Calculated properties

β-Al0.5In0.5GaO3/β-Al1.25In0.5Ga0.25O3 on a (001) β-Al0.5In0.5GaO3 substrate by a dielectric-dependent hybrid+SOC (remark: this method failed a lab check: barrier for holes) => valence band step from β-Al1.25In0.5Ga0.25O3 to β-Al0.5In0.5GaO3 0.385 eV
NiAl(110) on V-ended V2AlC(0001) (211 MAX structure) by r²SCAN+rVV10 => ideal work of separation (W_sep) 4.44 J m⁻², W_ad (capped at 2γ_metal) 4.00 J m⁻², contact angle 0 °, equilibrium interfacial distance d_0 2.14 Å
monoclinic ScAl3N4(010) [wurtzite (11-20)]/trigonal MgBr2(0001) by r²SCAN+rVV10 with HSE06 band edges => valence band step from MgBr2 to ScAl3N4 2.04 eV, conduction band step from MgBr2 to ScAl3N4 1.62 eV
P-4m2 Ga2AsP(001) [zincblende (100)] on F-43m CuCl(100), fit 2 by r²SCAN+rVV10 with dielectric-dependent hybrid r²SCAN band edges (remark: not checked against measurements) => valence band step from CuCl to Ga2AsP 0.47 eV, conduction band step from CuCl to Ga2AsP -0.73 eV